Calculated properties

crystal  symmetry  functional  result
MgGa2Te4  I-4  r²SCAN+rVV10, averaged at 300 K  mean hole effective mass m_h* 0.82 mₑ
NbTe4I  P-1  r²SCAN+D4, averaged at 300 K  mean hole effective mass m_h* 0.79 mₑ
antiperovskite Mg3SbN  -  a calculation of effective masses (r²SCAN on HSE06's structure, without spin-orbit coupling)  mean hole effective mass m_h* 0.38 mₑ; electron DOS mass 0.50 mₑ; effective electron mass m_n* in the direction of lowest mass 0.24 mₑ; electron effective mass in the heaviest direction 0.24 mₑ; vertical energy gap from the conduction band edge to the next band up 1.65 eV; m*_DOS,h 1.01 mₑ
FeSe (iron monoselenide)  P4/nmm  r²SCAN, averaged at 300 K  mean hole effective mass m_h* 2.10 mₑ
KCuP2Se5  P21/c  r²SCAN+rVV10, averaged at 300 K  mean hole effective mass m_h* 2.69 mₑ
ordered BiSI0.5Br0.5  Pmm2  r²SCAN+rVV10, averaged at 300 K  mean hole effective mass m_h* 0.78 mₑ
tetragonal platinous sulfide  -  r²SCAN+D4, averaged at 300 K  mean hole effective mass m_h* 0.81 mₑ
sodium cadmium arsenide Na4CdAs2  R-3m  a calculation of effective masses (r²SCAN on HSE06's structure, without spin-orbit coupling)  mean hole effective mass m_h* 1.28 mₑ; electron DOS mass 0.19 mₑ; effective electron mass m_n* in the direction of lowest mass 0.14 mₑ; electron effective mass in the heaviest direction 0.23 mₑ; vertical energy gap from the conduction band edge to the next band up 2.40 eV; m*_DOS,h 3.09 mₑ
VSbO4 (vanadium antimonate)  C2/c  r²SCAN, averaged at 300 K  mean hole effective mass m_h* 1.03 mₑ
potassium lithium antimonide KLi2Sb  Fm-3m  r²SCAN, averaged at 300 K  mean hole effective mass m_h* 0.438 mₑ
lithium hafnium titanium nitride Li6HfTi2N6  P-3  r²SCAN, averaged at 300 K  mean hole effective mass m_h* 0.72 mₑ
Ca3Mg3Ge2S8  R3m  a calculation of effective masses (r²SCAN on HSE06's structure, without spin-orbit coupling)  mean hole effective mass m_h* 0.15 mₑ; electron DOS mass 0.57 mₑ; effective electron mass m_n* in the direction of lowest mass 0.25 mₑ; electron effective mass in the heaviest direction 0.46 mₑ; vertical energy gap from the conduction band edge to the next band up 0.17 eV; m*_DOS,h 0.14 mₑ